Calculated properties

Within PBEsol, hexagonal tantalum manganese boride (TaMnB₄) [P6₃mc] (no spin) is found to have an a of 2.987 Å, a c of 13.36 Å, a ρ of 8.982 g/cm3 and a mean NN distance of 1.904 Å.

Within PBE+D3(BJ), trigonal Ga₄TeSe₃ [P3m1] (-0.5% biaxial strain in the (0001) plane) is found to have an a of 3.841 Å, a c of 16.09 Å, a ρ of 5.196 g/cm3, a mean NN distance of 2.489 Å, a minimum first-shell coordination distance d_min of Te of 2.617 Å and a d_max from Te to its first coordination shell of 2.617 Å.